formula, symmetry, theory, result
CdCN2 (cadmium cyanamide), R3m, r²SCAN, CBM effective mass 0.61 mₑ
ZnSrGeO4, I-4, HSE, ΔEf -2.1 eV/atom
KSnF3, P-1, r²SCAN, static dielectric constant ε0 13
calcium silver oxide (CaAg2O4), I41/a, HSE, atomic volume 13 Å³ per atom
Bi2MgO6 (magnesium bismuthate), P42/mnm, r²SCAN, ΔEf -1.4 eV/atom
Ca2CoFeO6, R-3, r2SCAN+U, net spin moment 0.7 Bohr magnetons per atom
magnesium cobalt germanide (MgCoGe), P4/nmm, r²SCAN, ρ_calc 5.69 g/cm3; energy relative to competing phases -1 meV/atom; cohesive energy per atom 3.65 eV/atom; density of states at the Fermi level 0.41 per eV per atom
sodium zinc tin oxide (Na2ZnSnO4), P2/m, r²SCAN, ρ_calc 5.35 g/cm3; energy relative to competing phases 32 meV/atom; cohesive energy per atom 4.10 eV/atom